{"formula": "Al diffusion along the coincidence interface of Rh(111) with Si-terminated 3C-SiC(111)", "case": "matched at 4:3 surface cells, rotated by 30°, SiC strained by 0.7% and 0.7%", "xc": "RPBE", "remark": "the same calculation in r2SCAN missed its lab check; an idealized interface", "migration energy of the Al–vacancy pair on Rh sites along [-101] [eV]": 1.49, "migration energy of the Al–vacancy pair on Rh sites along [1-21] [eV]": 1.49}